formula	system	theory	remark	log10 of the uptake rate ratio of Ru(0001) to SiOCH at 250 °C	log10 of the uptake rate ratio of Ru(0001) to SiOCH at 350 °C
bare Ru(0001) versus methylated amorphous SiO<sub>2</sub> (SiOCH model) with 2.8 Si-CH<sub>3</sub> per nm² and 1.4 OH per nm²	initial uptake of (2,4-dimethylpentadienyl)(ethylcyclopentadienyl)ruthenium after the inhibitor 3-hexyne (100 Pa; a layer with a one-molecule gap in each cell wherever it stays), under 10 Pa of precursor	transition-state theory on optB88-vdW//r2SCAN+rVV10 (no better than guessing on published processes)	r2SCAN+rVV10 missed its lab check on sticking probabilities; first steps on ideal surfaces, not a film's selectivity; one patch of a glass that a learned potential made; the slab may have a lower form; this approach missed its lab check on selectivity; uptake on Ru(0001) is rough; uptake on SiOCH may be too low	-3.8	-3.6